Calculated properties

Crystal & Symmetry & Method & Result \\
\hline
hexagonal Ti3V2Sn3 & P6_3/mcm & r²SCAN & bulk modulus B 115 GPa \\
rutile HfO2 & P42/mnm & r2SCAN, without spin-orbit coupling, over all directions & me* 0.90 mₑ \\
Bi2SnS4 & Pnma & r²SCAN & formation energy from the elements -0.4 eV per atom \\
GaAl3P2S3 & P21 & r2SCANh & electronic part of the relative permittivity (εel) 5.60; lowest Γ-point optical vibrational wavenumber 87 cm^-1; highest zone-centre phonon wavenumber with the longitudinal-optical (LO) correction 559 cm^-1 \\